BaGeP2 in No. 122
functional: CAM-B3LYP
computed energy band gap: 3.6 eV

Hg2GeSe4 in No. 82, Ga-for-Hg substitution (site 2 of 2), site fraction 1/10
functional: DFT (r2SCAN)
energy of substitution: -0.2 eV